amorphous InGaZnO4 (cooled at 270 K/ps), O atom (bonded to 3 In and 1 Zn; 3.04 Å from the defect) at an O vacancy holding two H (charge 0; as two H on metals; the missing O was bonded to 2 In, 1 Ga and 1 Zn; nearest metals Ga at 1.8 Å, In at 2.2 Å, In at 2.3 Å, Zn at 2.3 Å and In at 3.6 Å) / DFT (r2SCAN) (remark: not checked against measurements; a learned potential made the glass; with the core hole its sign may differ) / initial-state oxygen 1s core-electron binding energy minus its mean value in the film without defects -0.16 eV / initial-state contribution to the O 1s binding energy shift, referenced to the same atom with no defect present 0.23 eV